First-principles data

## MnBr2 (space group R-3m, #166)
r2SCAN+U+rVV10 and HSE06 results
highest polar longitudinal frequency: 238 cm-1

## CuMnTe4O10 (space group P4_2/nbc, #133)
r2SCAN+U and HSE06 results
highest polar longitudinal frequency: 758 cm-1

## perovskite ErCrO3
r2SCAN+U and HSE06 results
highest polar longitudinal frequency: 734 cm-1

## La2ScVO6 (space group P2_1/c, #14)
r2SCAN+U and HSE06 results
highest polar longitudinal frequency: 689 cm-1

## Y2NiF8 (space group C2/m, #12)
r2SCAN+U and HSE06 results
highest polar longitudinal frequency: 663 cm-1

## kagome-staircase Mn3V2O8
r2SCAN+U and HSE06 results
highest polar longitudinal frequency: 902 cm-1

## Ca2ZrSnN4 (space group P2/m, #10)
r²SCAN results
highest polar longitudinal frequency: 617 cm-1

## ZrW2O8 (space group P-3m1, #164)
r2SCAN and r2SCAN+rVV10 results
highest polar longitudinal frequency: 1017 cm-1

## stannite Cu2CoSiS4
r2SCAN and PBEsol+U results
highest polar longitudinal frequency: 503 cm-1

## FeAsS (space group P21/c)
r²SCAN results
highest polar longitudinal frequency: 484 cm-1

## SrCuScTe2Se (space group Cmcm, #63)
r2SCAN and r2SCAN+rVV10 results
highest polar longitudinal frequency: 252 cm-1

## Cs2CoO3 (space group Cmce, #64)
r2SCAN+U and HSE06 results
highest polar longitudinal frequency: 726 cm-1

## Cd4BeSe5 (space group I-4, #82)
r2SCAN and r2SCAN+rVV10 results
highest polar longitudinal frequency: 462 cm-1

## K2NaCo(CN)6 (space group P2_1/c, #14)
r²SCAN results
highest polar longitudinal frequency: 2184 cm-1

## Ba10(PO4)6S (space group P-3, #147)
r²SCAN results
highest polar longitudinal frequency: 1082 cm-1

## GdRuO4 (space group P-1)
r2SCAN and HSE06 results
highest polar longitudinal frequency: 777 cm-1